Calculated properties

compound & system & functional & remark & result \\
\hline
α-Al2O3 (surface orientation (0001), no adsorbates) & ordered monolayer of the thiol C11H22S (R-SH → RS* + H*, R = undec-10-enyl, H* on a surface anion) & r2SCAN+rVV10 on rev-vdW-DF2 geometries & this kind of calculation missed its lab check & packing density with the lowest energy per molecule (out of 2.56, 3.41 and 5.11) 2.56 molecules/nm² \\
(111) face of bare copper & ordered monolayer of the alcohol C12H26O (R-OH → RO* + ½ H2, R = dodecyl) & optB88-vdW on rev-vdW-DF2 geometries & this kind of calculation missed its lab check & packing density with the lowest energy per molecule (out of 3.64, 4.55 and 5.21) 4.55 molecules/nm² \\
(110) face of bare tungsten & ordered monolayer of the alkyne C6H10 (R-C≡CH → RCC* + ½ H2, R = butyl) & optB88-vdW on rev-vdW-DF2 geometries & this kind of calculation missed its lab check & packing density with the lowest energy per molecule (out of 3.54, 4.04 and 4.72) 3.54 molecules/nm² \\
bare Cu2O(111) & ordered monolayer of the thiol C6H6S (R-SH → RS* + H*, R = phenyl, H* on a surface anion) & optB88-vdW on rev-vdW-DF2 geometries & this kind of calculation missed its lab check; a non-stoichiometric surface may be more stable; at one density or more, the molecules pull a cation off the surface, and may etch it; at one density or more, includes a rearrangement of the surface & packing density with the lowest energy per molecule (out of 3.23 and 4.84) 3.23 molecules/nm² \\
(110) face of bare molybdenum & ordered monolayer of the carboxylic acid C12H24O3 (R-COOH → RCOO* + ½ H2, R = 11-hydroxyundecyl) & r2SCAN+rVV10 on rev-vdW-DF2 geometries & this kind of calculation missed its lab check; at one density or more, a carboxylate has bent over, and binds through its carbon too & packing density with the lowest energy per molecule (out of 3.58, 4.09 and 4.77) 3.58 molecules/nm² \\
(001) face of bare monoclinic HfO2 & ordered monolayer of the thiol C6H6S (R-SH → RS* + H*, R = phenyl, H* on a surface anion) & optB88-vdW on rev-vdW-DF2 geometries & this kind of calculation missed its lab check; at one density or more, includes a rearrangement of the surface & packing density with the lowest energy per molecule (out of 2.53 and 3.79) 2.53 molecules/nm² \\
(001) face of bare monoclinic WO3 & ordered monolayer of the amine C8H19N (R-NH2 → RNH2*, R = octyl) & rev-vdW-DF2 & this kind of calculation missed its lab check & packing density with the lowest energy per molecule (out of 1.84 and 3.69) 3.69 molecules/nm² \\